DFT results

At the r2SCAN+U level, ZnFeP2O7 [P2_1/c] shows an energy above hull (E_hull) of 2 meV/atom and a calculated density of 3.98 g cm⁻³.
At the r2SCAN level, TiNbPtAl [Pmmm] shows a V/N of 15.9 Å³ per atom.
At the r2SCAN+rVV10 level, C30H18CuN2O8Re2S10 [P-1] shows an occupation n_5d per Re atom of 3.9, an occupied Re 5d band center relative to the valence band maximum of -6.53 eV, an occupation n_2p per C atom of 2.7, an occupied C 2p band center relative to the valence band maximum of -6.22 eV, an occupation n_2p per O atom of 4.7 and an occupied O 2p band center relative to the valence band maximum of -4.33 eV.
At the HSE06 level, FrRb2Au3P2 [R-3m] shows a theoretical band gap E_g of 1.77 eV.
At the r2SCAN level, Ta5Nb4Al [C2/m] shows a reflectivity at 450 nm of 50 %, a reflectivity at 550 nm of 59 %, a reflectivity at 633 nm of 66 % and a reflectivity at 650 nm of 67 %.
According to r2SCAN, ScZr2TiO [P4/mmm] has an imaginary part of the interband dielectric function at 3 eV of 13 and an imaginary part of the interband dielectric function at 5 eV of 6.6.
According to r2SCAN, Ca2Ru3O8 [C2/m] has a Ru–O nearest-neighbor distance of 1.96 Å and a Ca–O nearest-neighbor distance of 2.30 Å.
At the r2SCAN level, Zr3TaC2N2 [R-3m] shows a spectral width of the hyperbolic regime of 0.00 eV and an interband ε_2 averaged over 800–2500 nm of 19.
At the r2SCAN level, LaPtAl11 [C2/m] shows an occupation n_5d per La atom of 2.4, a centroid of the occupied La 5d PDOS (E_F = 0) of -2.77 eV, an occupation n_4f per La atom of 0.2, a centroid of the occupied La 4f PDOS (E_F = 0) of -1.17 eV, an occupation n_5d per Pt atom of 9.0 and a centroid of the occupied Pt 5d PDOS (E_F = 0) of -4.88 eV.
At the r2SCAN level, CaZn2Al2 [I4/mmm] shows an imaginary part of the interband dielectric function at 3 eV of 16 and an imaginary part of the interband dielectric function at 5 eV of 4.4.
At the r2SCAN+rVV10 level, C13H32Br2N2O2 [P1] shows a bulk modulus of 12 GPa.
At the r2SCAN level, Rb2NaTiOF5 [I4mm] shows a CBM effective mass of 24.00 m_0.